We ran PBEsol on V2PdAu (space group #123) and found that its elastic constant C13 is 159.1 GPa, its elastic constant C33 is 322.0 GPa, its elastic constant C44 is 130.4 GPa, its Poisson's ratio (Hill average) is 0.300, its longitudinal speed of sound in a polycrystal is 5.408 km/s and its transverse speed of sound in a polycrystal is 2.891 km/s.

When Mn2PtPdNi2 (space group #123) is calculated with r2SCAN, the elastic constant C13 is 150.3 GPa, the elastic constant C33 is 200.8 GPa, the elastic constant C44 is 103.0 GPa, the largest spin moment on one atom is 3.962 μB, the Poisson's ratio (Hill average) is 0.317 and the longitudinal speed of sound in a polycrystal is 4.923 km/s.

When MgTe (space group #164) is calculated with LDA, the elastic constant C13 is 20.78 GPa, the elastic constant C33 is 31.97 GPa, the elastic constant C44 is 9.07 GPa and the Poisson's ratio (Hill average) is 0.359.

When NaGeBiTe3 (space group #156) is calculated with PBEsol, the elastic constant C13 is 23.06 GPa, the elastic constant C33 is 49.01 GPa, the elastic constant C44 is 22.68 GPa, the Poisson's ratio (Hill average) is 0.254, the longitudinal speed of sound in a polycrystal is 3.150 km/s and the transverse speed of sound in a polycrystal is 1.810 km/s.